formula; system; theory; remark; dissociation energy at 0 K [eV]
gas-phase fragmentation of Ru(O)H⁺ to H⁺ and neutral RuO; -; ωB97M-V//ωB97X-D3(BJ); "not checked against measurements; a ground state's spin is unsure"; 7.22
Cl⁻ formation from gas-phase LaCl2Br⁻ by neutral loss of LaClBr; -; ωB97M-V//ωB97X-D3(BJ); not checked against measurements; 3.24
the gas-phase dissociation SnH2(NMe2)⁻ → SnH2⁻ + NMe2; -; ωB97M-V//ωB97X-D3(BJ); not checked against measurements; 2.30
the gas-phase dissociation Si(OMe)3(OAc)⁺ → Si(OMe)2(OAc)⁺ + OCH3; -; ωB97M-V//ωB97X-D3(BJ); not checked against measurements; 1.08
the gas-phase dissociation GeH2(OMe)⁺ → GeH2 + OCH3⁺ (rearranged); -; ωB97M-V//ωB97X-D3(BJ); not checked against measurements; 2.43
gas-phase dissociation TaCl4(OMe)⁻ → TaCl3(OMe)⁻ + Cl; -; ωB97M-V//ωB97X-D3(BJ); "not checked against measurements; far from the other functionals; spin-contaminated"; 4.45
the gas-phase dissociation RhCp(py)⁺ (rearranged) → Rh(py)⁺ (rearranged) + Cp; py: pyridine; ωB97M-V//ωB97X-D3(BJ); not checked against measurements; 3.47
dissociation of gaseous WCl4(OH)⁻ into WCl4 and OH⁻; -; ωB97M-V//ωB97X-D3(BJ); not checked against measurements; 5.03
gas-phase dissociation SiH2(nBu)⁻ → SiH(nBu)⁻ + H; -; ωB97M-V//ωB97X-D3(BJ); not checked against measurements; 3.39
the gas-phase dissociation BaMe2⁺ → BaMe⁺ + CH3; -; ωB97M-V//ωB97X-D3(BJ); not checked against measurements; 0.40
gas-phase dissociation Ir(acac)(C2H4)⁻ → Ir(acac)⁻ + C2H4; acac: acetylacetonato; ωB97M-V//ωB97X-D3(BJ); "not checked against measurements; a ground state's spin is unsure"; 2.98
dissociation of gas-phase AlF2⁺ into AlF⁺ and F; -; ωB97M-V//ωB97X-D3(BJ); not checked against measurements; 5.49
the gas-phase dissociation MgH(OiPr)⁺ → MgH + OiPr⁺ (rearranged); -; ωB97M-V//ωB97X-D3(BJ); not checked against measurements; 0.98
loss of neutral OH from HfCl(OH)⁻ to form HfCl⁻ in the gas phase; -; ωB97M-V//ωB97X-D3(BJ); not checked against measurements; 6.13
gas-phase dissociation WOCl4(OMe2)⁺ → WCl4(OMe2) + O⁺; -; ωB97M-V//ωB97X-D3(BJ); not checked against measurements; 9.67
unimolecular decomposition MnI(CO)4⁻ → I + Mn(CO)4⁻ in vacuum; -; ωB97M-V//ωB97X-D3(BJ); "not checked against measurements; far from the other functionals; the double hybrid and the other functionals disagree"; 3.22
the gas-phase dissociation InMe(nPr)⁺ → InMe + nPr⁺ (rearranged); -; ωB97M-V//ωB97X-D3(BJ); not checked against measurements; 2.36
Cl⁻ formation from gas-phase ZrCl3(NCO)⁻ by neutral loss of ZrCl2(NCO); -; ωB97M-V//ωB97X-D3(BJ); not checked against measurements; 3.03
gas-phase dissociation TiCl3(OMe)⁻ → TiCl3⁻ + OCH3; -; ωB97M-V//ωB97X-D3(BJ); "not checked against measurements; unsure, as CCSD(T) disagrees"; 4.07
gas-phase dissociation Ir(hfac)(CO)2⁻ → Ir(hfac)(CO)⁻ + CO; hfac: hexafluoroacetylacetonato; ωB97M-V//ωB97X-D3(BJ); not checked against measurements; 2.44
unimolecular decomposition Ta(O)H⁻ → H + TaO⁻ in vacuum; -; ωB97M-V//ωB97X-D3(BJ); not checked against measurements; 3.03
the gas-phase dissociation N(OH)⁺ → N + OH⁺; -; ωB97M-V//ωB97X-D3(BJ); not checked against measurements; 6.37
the gas-phase dissociation CBrI⁺ → CI + Br⁺; -; ωB97M-V//ωB97X-D3(BJ); not checked against measurements; 5.92
the gas-phase dissociation Fe(CO)3(NMe3)⁺ → Fe(CO)3 + NMe3⁺; -; ωB97M-V//ωB97X-D3(BJ); "not checked against measurements; a ground state's spin is unsure"; 3.14
gas-phase dissociation BH3(thf)⁺ → BH3⁺ + THF; thf: tetrahydrofuran; ωB97M-V//ωB97X-D3(BJ); not checked against measurements; 4.17
the gas-phase dissociation CrOCl⁻ → CrCl⁻ + O; -; ωB97M-V//ωB97X-D3(BJ); "not checked against measurements; unsure, as CCSD(T) disagrees; a ground state's spin is unsure"; 5.55
gas-phase dissociation c-C4H7F⁺ → C4H6F (SMILES F[C]1CCC1) + H⁺; parent molecule: fluorocyclobutane; ωB97M-V//ωB97X-D3(BJ); not checked against measurements; 7.81
reaction InOBr⁺(g, rearranged) → InBr(g) + O⁺(g); -; ωB97M-V//ωB97X-D3(BJ); not checked against measurements; 7.36
gas-phase dissociation InCpMe⁻ (rearranged) → InCp⁻ (rearranged) + CH3; -; ωB97M-V//ωB97X-D3(BJ); not checked against measurements; 2.27
gas-phase dissociation Ta(NEt2)⁻ → Ta⁻ + NEt2; -; ωB97M-V//ωB97X-D3(BJ); "not checked against measurements; an atom's spin-orbit lowering may be too small"; 3.76
gas-phase dissociation ZrCpCl3⁻ → ZrCl3 + Cp⁻; -; ωB97M-V//ωB97X-D3(BJ); not checked against measurements; 3.62
gas-phase dissociation BH3(PMe3)⁺ → BH2(PMe3)⁺ + H; -; ωB97M-V//ωB97X-D3(BJ); not checked against measurements; 1.01